Calculated properties

Within rev-vdW-DF2, Mo(CH3)Cl2(ads) → MoCl2(ads) + CH3(ads) on Mo(110) is found to have a Mo-C bond length in the transition state (breaking bond) of 2.87 Å, a magnitude of the imaginary vibrational wavenumber at the saddle point, slab kept rigid of 96 cm⁻¹, a q_ads(TS), net Bader charge of -1.33 e and a zero-point energy contribution to the forward activation barrier of -0.02 eV.